First-principles data

Ni occupying Al sites at a symmetric tilt boundary in CsCl-type NiAl (Σ = 5, boundary plane (210), tilt axis [001]) (solute coverage 1.36 atoms/nm²) was studied in r²SCAN (remark: not checked against measurements), where its segregation energy relative to the equivalent site in bulk NiAl (negative if bound), most stable site equals -0.33 eV. Within HSE06-D3(BJ)//r²SCAN+rVV10, the etch step (*N)3SiF + HF(g) → (*N)2SiF2 + *NH (HF breaking the Si-N back bond) on non-crystalline Si$_3$N$_4$ with surface concentrations [NH$_2$] = 4.3 nm⁻² and [NH] = 4.3 nm⁻² (1.16 nm² slab cell, reaction at the Si with starting bonds of 1.61 Å to F and 1.74, 1.74 and 1.75 Å to N, of which the 1.75 Å one is cleaved) (remark: not checked against measurements; one patch of a glass that a learned potential made; one site of one small amorphous model; the surface is metastable, as it has a lower form) is found to have an E$_{ads}$ of the reactant (negative if bound) of -0.61 eV and an E(product) − E(separated reactants) at the best site found of -1.06 eV. Within PBE0-D3(BJ), gaseous CHCCHCO is found to have a static dipole moment of 0.88 D, a highest occupied molecular orbital (HOMO) level of -6.73 eV, a calculated HOMO-LUMO gap of 5.25 eV, a zero-point energy (ZPE) of 111.8 kJ mol⁻¹ and a molar entropy in the standard state at 298 K of 295 J/(mol K). Within HSE06 on r²SCAN geometries, a Ga atom (bonded to 4 O; 3.60 Å from the defect) at interstitial H (charge -1; as H on metal; nearest metals Ga at 1.6 Å, In at 1.9 Å, Ga at 2.7 Å, Zn at 3.1 Å and Ga at 3.2 Å) in amorphous In-Ga-Zn oxide (In:Ga:Zn = 2:2:1) (remark: such values missed their lab check; a learned potential made the glass; usually not the lowest form at this charge) is found to have a quadrupole interaction constant C_Q of the ⁷¹Ga nucleus of 14.7 MHz. One He atom in organosilicate glass (SiCOH) with two methyl groups to three Si (modelled as Si27C18O45H54) (at one cell's bottleneck, in a ring of 13 Si and 13 O atoms, centred 1.48 Å from the nearest atom of the undisturbed glass, closest contact He to H 2.21 Å) was studied in r²SCAN+rVV10 (remark: not checked against measurements; the glass is a bond-switching model), where its overall permeation barrier along the optimal minimum-energy path (MEP) through the glass, referenced to the isolated gas species equals 0.15 eV, its migration barrier from the lowest-energy site to the highest saddle point on the most favorable path through the glass equals 0.20 eV and its zero-point energy (ZPE) correction to the energy barrier for permeation equals 0.03 eV. Within PBEsol on r²SCAN geometries, Cu interstitial in a-La$_2$O$_3$ (average of the lowest-energy sites of the cells) (remark: not checked against measurements; a learned potential made the glass) is found to have an E(1+/2+) - E$_{VBM}$ of 0.23 eV. Within HSE06 on r²SCAN+rVV10 geometries, the 180° domain wall on (110) in polar orthorhombic (Pca21) Hf0.5Zr0.5O2 (with the tetragonal pattern reversed and the polar layers shifted by half a cell, cations ordered in planes that alternate along c) (remark: not checked against measurements) is found to have a calculated band gap E$_g$ (of a single domain, on the supercell's k-mesh) of 5.63 eV, a calculated band gap E$_g$ (with the walls, on the supercell's k-mesh) of 5.13 eV, a ΔE$_{VBM}$ relative to a single domain of 0.26 eV and a conduction-band edge shift relative to a single domain of -0.24 eV. An In atom (bonded to 5 O; 2.68 Å from the defect) at an O vacancy holding two H (charge +2; as one H on metal and a hydroxyl; the missing O was bonded to 4 In; nearest metals In at 2.1 Å, In at 2.2 Å, In at 2.7 Å, In at 3.1 Å and In at 3.5 Å) in amorphous In-Zn-O with In:Zn = 2:1 was studied in HSE06 on r²SCAN geometries (remark: such values missed their lab check, which had only other elements; a learned potential made the glass), where its ¹¹⁵In quadrupolar coupling constant C_Q equals 261 MHz. An iron-on-aluminum substitution (FeAl) in corundum (aluminum oxide) (spin magnetic moments of 4 and 3 μB in charge states -1 and -2, respectively) was studied in HSE06 (remark: such values missed their lab check), where its lattice relaxation energy in charge state -1, starting from the relaxed structure of charge state -2 equals 1.17 eV, its Huang–Rhys factor on the q = -1 potential energy surface, starting from the q = -2 structure equals 18, its effective phonon energy ħΩ in charge state -1, along the -1/-2 configuration coordinate equals 56 meV, its lattice relaxation energy in charge state -2, starting from the relaxed structure of charge state -1 equals 1.15 eV, its Huang–Rhys factor on the q = -2 potential energy surface, starting from the q = -1 structure equals 18 and its effective phonon energy ħΩ in charge state -2, along the -1/-2 configuration coordinate equals 53 meV. The reaction [C5H7N2]* + Ru(tmm)(CO)3 → [C5H7N2]Ru(tmm)(CO)2* + CO (Ru(tmm)(CO)3 = tricarbonyl(trimethylenemethane)ruthenium) at a full inhibitor layer of 1,3-dimethylimidazol-2-ylidene (bound by IMe → C5H7N2* + ½ H2; 3.4 per nm²), less one molecule per cell, on bare Cu(111) (1.48 nm² cell) was studied in rev-vdW-DF2//r²SCAN+rVV10 (remark: not checked against measurements; from a constrained structure, not a true saddle), where its transition-state energy referenced to the reactants at infinite separation equals 2.91 eV and its transition-state energy relative to the adsorbed state equals 3.33 eV. Within B2GP-PLYP-D3(BJ)//ωB97X-D3(BJ), the gas-phase dissociative electron attachment e⁻ + iPr-amd → CH3CHNC(CH3)NCH(CH3)2 + CH3⁻ (parent molecule: the neutral radical of the N,N'-diisopropylacetamidinato ligand) (remark: not checked against measurements) is found to have a thermodynamic threshold energy at 0 K of 0.92 eV. an O vacancy holding one H in amorphous In-Ga-Zn oxide (In:Ga:Zn = 1:1:4) (charge -1, with H bonded to Zn at 1.62 Å, Zn at 1.69 Å, and 2.72 Å from the nearest O) was studied in r²SCAN (remark: a learned potential made the glass; this method's wavenumbers just missed their lab check), where its frequency of the highest harmonic H mode equals 1772 cm-1 and its Bader charge of the hydrogen atom equals -0.46 e. Within HSE06 on r²SCAN geometries, an In atom (with a share of the trapped electrons; neighbours O at 2.12, 2.13, 2.25, 2.28 and 2.37 Å; nearest metal In at 2.80 Å; 2.38 Å from the defect) at an O vacancy holding one H (charge -1; as H on metal; the missing O was bonded to 2 In and 1 Zn; nearest metals In at 1.4 Å, In at 2.4 Å, Zn at 2.6 Å, Ga at 3.1 Å and In at 3.7 Å) in a-InGaZnO$_4$ at a low density of 4.75 g/cm³ (remark: such values missed their lab check, which had only other elements; a learned potential made the glass; metals trap two of the electrons, and in HSE06 such forms are almost never as stable as charge +1) is found to have a ¹¹⁵In quadrupolar coupling constant C_Q of 225 MHz and an asymmetry parameter η of the electric field gradient tensor of 0.59. interstitial O at the asymmetric 53° GB in hexagonal close-packed Ru with boundary planes (12 -10 -2 3)/(-4 -6 10 13) (position 135 in the MLIP stability order of 161 sites (most stable = 1), coverage of 0.77 solute atoms per nm²) was studied in r²SCAN (remark: may depend on the cell's size), where its shortest O–Ru interatomic distance equals 1.89 Å, its q$_{Bader}$(O solute) equals -0.98 e and its Voronoi volume of the O solute equals 9.9 Å3. Within RPBE//rev-vdW-DF2, the surface reaction Al(Me-amd)I(ads) → AlI(ads) + Me-amd(ads) on CoAl(110) with mixed Al/Co termination (Me-amd: N,N'-dimethylacetamidinate) (remark: a bond is so stretched that an adsorbate may be little more than its pieces; the barrier may be far too high, as the path may not begin at the reactant's lowest pose) is found to have an activation energy from the adsorbed reactant of 1.39 eV. the perovskite compound SrTiO$_3$ (coherently strained (001) film, biaxial ε$_∥$ = -0.5%, I4cm symmetry, referred to pseudocubic axes with b ≥ a) was studied in PBEsol on r²SCAN+rVV10 geometries (remark: not checked against measurements), where its average Born effective charge of Sr along the a axis equals 2.53 e, its mean Born effective charge Z*$_{bb}$ of Sr equals 2.53 e, its average c-axis Born charge of strontium equals 2.58 e, its average Born effective charge of Ti along the a axis equals 7.27 e, its mean Born effective charge Z*$_{bb}$ of Ti equals 7.27 e and its average c-axis Born charge of titanium equals 6.97 e. Within harmonic transition-state theory on RPBE//rev-vdW-DF2, *RuH(PF$_3$)$_2$ → *RuH(PF$_3$) + *PF$_3$ on the Al-terminated (100) facet of RuAl (remark: an adsorbate has partly split; only an estimate, as no saddle converged) is found to have a log10 of the reverse rate constant in s⁻¹ at 300 °C, per site at unit coverages of -2.8. Within harmonic transition-state theory on RPBE//rev-vdW-DF2, the reaction cyclo[C(CH2CH3)CHCH(O)CHCHCH]* → PhEt* + O* on Mo(111) (PhEt: ethylbenzene) is found to have a log10 k$_{fwd}$ (s⁻¹) at 200 °C of 10.2, a log10 k$_{fwd}$ (s⁻¹) at 300 °C of 10.7, a log10 k$_{fwd}$ (s⁻¹) at 400 °C of 11.1 and a log10 of the reverse rate constant in s⁻¹ at 300 °C, per site at unit coverages of 1.7. Mg-doped wurtzite ZnO with Mg on 16.7% of cation sites ((0001) thin film under +1% biaxial strain, one quasirandom Zn$_{40}$Mg$_8$O$_{48}$ supercell) was studied in PBEsol (remark: not checked against measurements), where its ε$_{11}$^S (static, ⊥ c) equals 9.02 and its static dielectric constant along c at fixed strain equals 10.08. the wet-etch step in which aqueous HF$_2$⁻ cleaves the Ge-H bond of the Ge cluster model GeH(GeH$_3$)$_2$-H (2 additional explicit water molecules, 1 M etchant, direct pathway without adduct formation) was studied in ωB97M-V/SMD//B3LYP-D4 (remark: this method missed its lab check; ωB97M-V's barriers for Ge and SiGe are far above those from measured etch rates), where its overall free-energy barrier ΔG‡ (25 °C, largest climb from the reactants or any earlier minimum) equals 133.0 kJ mol⁻¹, its log10 of the pseudo-first-order Eyring rate constant per bond in s⁻¹ at 25 °C and 1 mol/L etchant equals -10.5 and its log_10 of the second-order transition-state theory rate constant per bond in M⁻¹ s⁻¹ (25 °C, dilute limit) equals -10.5. Within ωB97M-V/SMD//B3LYP-D4, the first transition state in the aqueous cleavage of the Sn-O bond of Sn(CH3)(OH)2-OSn(OH)2CH3 (a cluster model of a tin-oxo resist) by Cl⁻ (3 further explicit waters, etchant at 1 mol/L, a path on which the metal first binds the new group; at this point: Sn-Cl forms) is found to have a Wiberg bond index (WBI) for the Sn-O bond to the departing group of 0.27, an IAO charge on the central Sn atom of 1.81 e, an IAO atomic charge on the departing O atom of -0.87 e and a Wiberg bond index of the forming Sn–Cl bond of 0.08. the first intermediate in the aqueous cleavage of the Si-N bond of Si(NH2)(OH)2-N(SiH3)2 (a cluster model of silicon nitride) by water (3 further explicit waters, in pure water, associative path; at this point: adduct) was studied in ωB97M-V/SMD//B3LYP-D4, where its Wiberg bond index (WBI) for the Si-N bond to the departing group equals 0.64, its IAO charge on the central Si atom equals 1.81 e and its IAO atomic charge on the departing N atom equals -1.34 e. Within r²SCAN with a full core hole, an O atom (neighbours In at 2.08 Å (which has 6 O), In at 2.13 Å (6 O), In at 2.27 Å (5 O), In at 2.29 Å (6 O)) in In$_2$O$_3$ in the amorphous state (pristine, quenched model 4, 1 eV broadening, energies calibrated against the measured ZnO peak) (remark: such values missed their lab check; a learned potential made the glass) is found to have a X-ray absorption onset E$_{onset}$ at the O K edge (0.25 Mb criterion) of 531.83 eV, an intensity-weighted mean energy of the O K-edge absorption (528–548 eV) of 537.96 eV, an O K-edge XAS peak position (1st of 2 peaks) of 533.6 eV and a position of the 2nd of 2 oxygen K-edge absorption peaks of 538.2 eV. the gas-phase dissociative ionization e⁻ + Cu(NEtMe) → Cu⁺ + NEtMe + 2 e⁻ was studied in B2GP-PLYP-D3(BJ)//ωB97X-D3(BJ) (remark: not checked against measurements), where its thermodynamic threshold energy at 0 K equals 9.79 eV.